{"compound": "LiSbF₂Br₂", "space_group": "No. 31", "system": "(100) surface plane, film 5.9 angstroms in thickness", "method": "PBE0@PBE", "ionization potential (IP) [eV]": 7.04}
{"compound": "BiSbSe₂Te", "space_group": "No. 160", "system": "two-dimensional structure, 2 layers thick", "method": "HSE06@PBE", "remark": "doubtful", "ionization potential (IP) [eV]": 4.82}
{"compound": "delafossite CuInO₂", "space_group": "No. 166", "system": "(11-20) surface plane, film 8.4 angstroms in thickness", "method": "GGA-PBE", "ionization potential (IP) [eV]": 4.59}
{"compound": "Ga₂TeSe", "space_group": "No. 160", "system": "two-dimensional structure, 2 layers thick", "method": "r²SCAN", "remark": "doubtful", "ionization potential (IP) [eV]": 5.03}